compound, case, method, remark, initial-state chemical shift of the O 1s binding energy from its mean in the defect-free film [eV], "ΔEB(O 1s, initial state) with respect to the same site in the defect-free cell [eV]"
InGaZnO4 in a low-density amorphous state at 5.53 g/cm³, "O atom (bonded to 2 In and 2 Zn; 3.62 Å from the defect) at an O vacancy holding one H (charge +1; as H on metal; the missing O was bonded to 1 Ga and 2 Zn; nearest metals Ga at 1.7 Å, Zn at 1.8 Å, Zn at 2.4 Å, Zn at 3.3 Å and Zn at 3.4 Å)", DFT (r2SCAN), "not checked against measurements; a learned potential made the glass; without the cell's charged background, about 0.2 eV higher per unit of positive charge; with the core hole its sign may differ", 0.16, 0.25
Ga-Zn-O in the amorphous phase (Ga:Zn at. ratio 1:2), "O atom (bonded to 1 Ga and 2 Zn; 3.54 Å from the defect) at an O vacancy (charge 0; the missing O was bonded to 2 Ga and 1 Zn; nearest metals Ga at 1.5 Å, Ga at 1.6 Å, Zn at 2.0 Å, Zn at 2.7 Å and Zn at 3.6 Å)", DFT (r2SCAN), not checked against measurements; a learned potential made the glass; with the core hole its sign may differ, -0.22, 0.04
amorphous InGaZnO_x (In/Ga/Zn molar ratio 1/2/1), "O atom (bonded to 2 In and 2 Ga; to 2 In and 1 Ga without the defect; 2.62 Å from the defect) at an O vacancy holding one H (charge -1; as H on metal; the missing O was bonded to 2 In and 1 Ga; nearest metals Ga at 1.6 Å, In at 1.9 Å, In at 2.3 Å, In at 3.2 Å and Zn at 3.3 Å)", DFT (r2SCAN), "not checked against measurements; a learned potential made the glass; metals trap two of the electrons, and in HSE06 such forms are almost never as stable as charge +1; without the cell's charged background, about 0.2 eV higher per unit of positive charge; with the core hole its sign may differ", -0.19, 0.18